F-terminated amorphous HfO₂ (6.7 F nm⁻²), reaction F* + HfCl4 → Cl* + HfFCl3 at a full inhibitor layer of aniline (bound by aniline → aniline*; 3.3 per nm²), less one molecule per cell,, lateral cell area: 1.19 nm² by optB88-vdW//r2SCAN+rVV10 (remark: not checked against measurements; one patch of a glass that a learned potential made; the slab has a lower form) => apparent barrier (transition state vs. separated reactants) -1.23 eV, activation energy Ea referenced to the adsorbed state 0.03 eV, shift of the transition-state energy by the inhibitor, inhibited less uninhibited surface, each at its best site -0.20 eV, E(adsorbed products) − E(separated reactants) -2.09 eV, net reaction energy with reactants and products at infinite separation -0.12 eV